Calculated properties

gaseous TaClBr, name: bromochlorotantalum / binary-encounter-Bethe (BEB) theory on G0W0 levels//ωB97X-D3(BJ) (remark: not checked against measurements; a ground state's spin is unsure) / ionization rate constant K_iz for Maxwellian electrons at T_e = 2 eV 7.5e-16 m³/s / ionization rate constant K_iz for Maxwellian electrons at T_e = 3 eV 4.9e-15 m³/s / ionization rate constant K_iz for Maxwellian electrons at T_e = 5 eV 2.7e-14 m³/s / ionization rate constant K_iz for Maxwellian electrons at T_e = 10 eV 1.2e-13 m³/s
gaseous Sn(SH)4, name: tetrakis(sulfanyl)tin / binary-encounter-Bethe (BEB) theory on G0W0 levels//ωB97X-D3(BJ) (remark: not checked against measurements) / ionization rate constant K_iz for Maxwellian electrons at T_e = 2 eV 7.7e-16 m³/s / ionization rate constant K_iz for Maxwellian electrons at T_e = 3 eV 6e-15 m³/s / ionization rate constant K_iz for Maxwellian electrons at T_e = 5 eV 3.6e-14 m³/s / ionization rate constant K_iz for Maxwellian electrons at T_e = 10 eV 1.7e-13 m³/s
gaseous ScCl2(SH), name: dichloro(sulfanyl)scandium / binary-encounter-Bethe (BEB) theory on G0W0 levels//ωB97X-D3(BJ) (remark: not checked against measurements) / ionization rate constant K_iz for Maxwellian electrons at T_e = 2 eV 3.6e-16 m³/s / ionization rate constant K_iz for Maxwellian electrons at T_e = 3 eV 3.3e-15 m³/s / ionization rate constant K_iz for Maxwellian electrons at T_e = 5 eV 2.2e-14 m³/s / ionization rate constant K_iz for Maxwellian electrons at T_e = 10 eV 1.1e-13 m³/s
gaseous NbCl5(AsH3), name: (arsine)pentachloroniobium / binary-encounter-Bethe (BEB) theory on G0W0 levels//ωB97X-D3(BJ) (remark: not checked against measurements) / ionization rate constant K_iz for Maxwellian electrons at T_e = 2 eV 6e-16 m³/s / ionization rate constant K_iz for Maxwellian electrons at T_e = 3 eV 5.6e-15 m³/s / ionization rate constant K_iz for Maxwellian electrons at T_e = 5 eV 3.9e-14 m³/s / ionization rate constant K_iz for Maxwellian electrons at T_e = 10 eV 2e-13 m³/s
gaseous SiMe3(NHSiMe3), name: hexamethyldisilazane (HMDS) / binary-encounter-Bethe (BEB) theory on G0W0 levels//ωB97X-D3(BJ) (remark: not checked against measurements) / ionization rate constant K_iz for Maxwellian electrons at T_e = 2 eV 6.2e-16 m³/s / ionization rate constant K_iz for Maxwellian electrons at T_e = 3 eV 5.4e-15 m³/s / ionization rate constant K_iz for Maxwellian electrons at T_e = 5 eV 3.8e-14 m³/s / ionization rate constant K_iz for Maxwellian electrons at T_e = 10 eV 2e-13 m³/s
gaseous AlMe(OtBu), name: (tert-butoxo)(methyl)aluminium / binary-encounter-Bethe (BEB) theory on G0W0 levels//ωB97X-D3(BJ) (remark: not checked against measurements) / ionization rate constant K_iz for Maxwellian electrons at T_e = 2 eV 7.4e-16 m³/s / ionization rate constant K_iz for Maxwellian electrons at T_e = 3 eV 4.9e-15 m³/s / ionization rate constant K_iz for Maxwellian electrons at T_e = 5 eV 2.9e-14 m³/s / ionization rate constant K_iz for Maxwellian electrons at T_e = 10 eV 1.4e-13 m³/s
gaseous SnH3F, name: fluorotrihydridotin / binary-encounter-Bethe (BEB) theory on G0W0 levels//ωB97X-D3(BJ) (remark: not checked against measurements) / ionization rate constant K_iz for Maxwellian electrons at T_e = 2 eV 6.6e-17 m³/s / ionization rate constant K_iz for Maxwellian electrons at T_e = 3 eV 7.5e-16 m³/s / ionization rate constant K_iz for Maxwellian electrons at T_e = 5 eV 6.2e-15 m³/s / ionization rate constant K_iz for Maxwellian electrons at T_e = 10 eV 3.7e-14 m³/s
gaseous Mo(C4H6)(CO)4, name: (butadiene)tetracarbonylmolybdenum / binary-encounter-Bethe (BEB) theory on G0W0 levels//ωB97X-D3(BJ) (remark: not checked against measurements) / ionization rate constant K_iz for Maxwellian electrons at T_e = 2 eV 1.4e-15 m³/s / ionization rate constant K_iz for Maxwellian electrons at T_e = 3 eV 8e-15 m³/s / ionization rate constant K_iz for Maxwellian electrons at T_e = 5 eV 4.2e-14 m³/s / ionization rate constant K_iz for Maxwellian electrons at T_e = 10 eV 2e-13 m³/s
gaseous MoF2Cl, name: chlorodifluoromolybdenum / binary-encounter-Bethe (BEB) theory on G0W0 levels//ωB97X-D3(BJ) (remark: not checked against measurements) / ionization rate constant K_iz for Maxwellian electrons at T_e = 2 eV 2e-16 m³/s / ionization rate constant K_iz for Maxwellian electrons at T_e = 3 eV 1.7e-15 m³/s / ionization rate constant K_iz for Maxwellian electrons at T_e = 5 eV 1.2e-14 m³/s / ionization rate constant K_iz for Maxwellian electrons at T_e = 10 eV 6.6e-14 m³/s
gaseous SbEt, name: ethylantimony / binary-encounter-Bethe (BEB) theory on G0W0 levels//ωB97X-D3(BJ) (remark: not checked against measurements) / ionization rate constant K_iz for Maxwellian electrons at T_e = 2 eV 8.5e-16 m³/s / ionization rate constant K_iz for Maxwellian electrons at T_e = 3 eV 5e-15 m³/s / ionization rate constant K_iz for Maxwellian electrons at T_e = 5 eV 2.4e-14 m³/s / ionization rate constant K_iz for Maxwellian electrons at T_e = 10 eV 1e-13 m³/s
gaseous InMe2, name: dimethylindium / binary-encounter-Bethe (BEB) theory on G0W0 levels//ωB97X-D3(BJ) (remark: not checked against measurements) / ionization rate constant K_iz for Maxwellian electrons at T_e = 2 eV 8.4e-16 m³/s / ionization rate constant K_iz for Maxwellian electrons at T_e = 3 eV 4.5e-15 m³/s / ionization rate constant K_iz for Maxwellian electrons at T_e = 5 eV 2.2e-14 m³/s / ionization rate constant K_iz for Maxwellian electrons at T_e = 10 eV 9.3e-14 m³/s
gaseous Rh(acac)(CO), name: (acetylacetonato)(carbonyl)rhodium / binary-encounter-Bethe (BEB) theory on G0W0 levels//ωB97X-D3(BJ) (remark: not checked against measurements) / ionization rate constant K_iz for Maxwellian electrons at T_e = 2 eV 1.2e-15 m³/s / ionization rate constant K_iz for Maxwellian electrons at T_e = 3 eV 7.4e-15 m³/s / ionization rate constant K_iz for Maxwellian electrons at T_e = 5 eV 4e-14 m³/s / ionization rate constant K_iz for Maxwellian electrons at T_e = 10 eV 1.9e-13 m³/s